Simulation summary

formula & space group & system & theory & calculated bandgap energy [eV] \\
\hline
Al3PAs2 & I-4m2 & in the Al3PSb2 lattice & DFT-PBEsol & 1.0 \\